Simulation summary

hexagonal ZrO (P-62m) | optB88-vdW | DOS within ~0.4 eV of E$_{F}$ 0.097 states/eV per atom
AuLiRh$_{6}$Pt$_{4}$ (I4/mmm) | DFT (PBEsol) | DOS within ~0.4 eV of E$_{F}$ 1.372 states/eV per atom | G$_{VRH}$ 109.0 GPa | E$_{VRH}$ 283.5 GPa | elastic modulus C$_{11}$ 359.5 GPa | elastic modulus C$_{12}$ 174.7 GPa | elastic modulus C$_{13}$ 186.7 GPa
Ga$_{4}$Cd$_{3}$ZnMg$_{4}$ (P-43m) | DFT-LDA | DOS within ~0.4 eV of E$_{F}$ 0.350 states/eV per atom
W2TiMoTe8 (P-6m2), ε_[11-20] = +1.5%, uniaxial | r²SCAN+rVV10 | DOS within ~0.4 eV of E$_{F}$ 0.220 states/eV per atom | E$_{strained}$ − E$_{unstrained}$ 1.864 meV atom⁻¹ | stress along the uniaxial loading direction (positive for tension) 1.536 GPa
Cu$_{4}$LuLa$_{3}$O$_{4}$ (I4mm) | DFT (PBEsol) | DOS within ~0.4 eV of E$_{F}$ 0.217 states/eV per atom
Sn$_{4}$Te$_{5}$S (C2/m) | r²SCAN+rVV10 | DOS within ~0.4 eV of E$_{F}$ 0.408 states/eV per atom | G$_{VRH}$ 14.59 GPa | E$_{VRH}$ 38.09 GPa | ω$_{max}$(Γ) of the simulation cell 179.5 cm-1 | Poisson's ratio ν$_{H}$ in the Hill approximation 0.306
Sn$_{2}$Ba (P6$_{3}$/mmc) | hybrid DFT (HSE06) | DOS within ~0.4 eV of E$_{F}$ 0.242 states/eV per atom
Sn5Ge4Si (I-4) | DFT-LDA | DOS within ~0.4 eV of E$_{F}$ 0.035 states/eV per atom | G$_{VRH}$ 38.44 GPa | E$_{VRH}$ 94.32 GPa | elastic modulus C$_{11}$ 102.0 GPa | elastic modulus C$_{12}$ 31.88 GPa | elastic modulus C$_{13}$ 38.87 GPa
TiReSn2S8 (C2/m) | DFT (PBEsol) | DOS within ~0.4 eV of E$_{F}$ 0.468 states/eV per atom | G$_{VRH}$ 22.19 GPa | E$_{VRH}$ 55.42 GPa | Poisson's ratio ν$_{H}$ in the Hill approximation 0.249 | polycrystalline P-wave velocity 3.769 km s⁻¹ | v$_{t}$ (polycrystal) 2.179 km s⁻¹
ZnAu$_{2}$CdBa (F222) | hybrid DFT (HSE06) (remark: doubtful) | DOS within ~0.4 eV of E$_{F}$ 0.425 states/eV per atom
SnPd$_{4}$ (P2/m) | SCAN+rVV10 | DOS within ~0.4 eV of E$_{F}$ 0.499 states/eV per atom
CaSrSb$_{4}$ (P-1) | r²SCAN+rVV10 | DOS within ~0.4 eV of E$_{F}$ 0.255 states/eV per atom
Cd$_{5}$ZnNi$_{4}$Pd$_{2}$ (I4/mmm) | hybrid DFT (HSE06) | DOS within ~0.4 eV of E$_{F}$ 0.300 states/eV per atom | ΔH$_{mix}$ relative to PdNi$_{2}$Zn$_{3}$ (P4/mmm) and PdNi$_{2}$Cd$_{3}$ (P4/mmm) 11.58 meV atom⁻¹
In$_{8}$Ta$_{3}$Hf (I4/mmm) | DFT (PBEsol) | DOS within ~0.4 eV of E$_{F}$ 0.439 states/eV per atom | G$_{VRH}$ 38.41 GPa | E$_{VRH}$ 102.4 GPa | ω$_{max}$(Γ) of the simulation cell 177.4 cm-1 | Poisson's ratio ν$_{H}$ in the Hill approximation 0.333 | polycrystalline P-wave velocity 3.800 km s⁻¹
CaCdRuZn3 (R3m) | hybrid DFT (HSE06) | DOS within ~0.4 eV of E$_{F}$ 0.269 states/eV per atom | ω$_{max}$(Γ) of the simulation cell 251.6 cm-1
CSi3 (P2/m) | DFT (PBEsol) | DOS within ~0.4 eV of E$_{F}$ 0.186 states/eV per atom | ω$_{max}$(Γ) of the simulation cell 827.1 cm-1
AlMg (Pmmm) | r²SCAN+D3(BJ) | DOS within ~0.4 eV of E$_{F}$ 0.388 states/eV per atom | direction-averaged Drude plasma frequency 9.501 eV | mean ρ$_{0}$ × λ over crystal directions 7.390 10⁻¹⁶ Ω m²
ZnPd$_{2}$Pt$_{2}$ (C2/m) | vdW-DF2 | DOS within ~0.4 eV of E$_{F}$ 0.962 states/eV per atom
V$_{2}$TiZr$_{3}$C$_{6}$ (P3m1), with the lattice vectors of Ta$_{3}$TiV$_{2}$C$_{6}$ | DFT (PBEsol) | DOS within ~0.4 eV of E$_{F}$ 0.332 states/eV per atom
Mo5WH6 (P-62m) | r²SCAN-L | DOS within ~0.4 eV of E$_{F}$ 0.475 states/eV per atom | ΔH$_{mix}$ relative to WH (P63/mmc) and MoH (P63/mmc) -1.006 meV atom⁻¹
Ta2Ni4Al3Ga3 (I4/mmm) | DFT (PBEsol) | DOS within ~0.4 eV of E$_{F}$ 0.431 states/eV per atom | G$_{VRH}$ 68.49 GPa | E$_{VRH}$ 181.7 GPa | elastic modulus C$_{11}$ 261.6 GPa | elastic modulus C$_{12}$ 117.0 GPa | elastic modulus C$_{13}$ 157.5 GPa
Pd$_{5}$NiHf$_{3}$Mg$_{3}$ (Cmm2), under 4 GPa pressure | hybrid DFT (HSE06) | DOS within ~0.4 eV of E$_{F}$ 0.434 states/eV per atom
TiHfGe (Ima2) | TM | DOS within ~0.4 eV of E$_{F}$ 0.548 states/eV per atom | ΔH$_{mix}$ relative to Hf$_{2}$Ge (I4/mcm) and Ti$_{2}$Ge (I4/mcm) 22.79 meV atom⁻¹
GaRh$_{2}$YBC (Fmm2) | DFT (r2SCAN) | DOS within ~0.4 eV of E$_{F}$ 0.371 states/eV per atom | ω$_{max}$(Γ) of the simulation cell 1071 cm-1